First-principles data

At the r2SCAN meta-GGA level, neutral antisite Li on the Ta sublattice in Li₂NbO₆Ta (space group No. 146) (supercell size: 40 atoms) shows a net spin magnetization integrated over the cell of 4 Bohr magnetons and a max. atomic spin moment ms of 0.924 Bohr magnetons.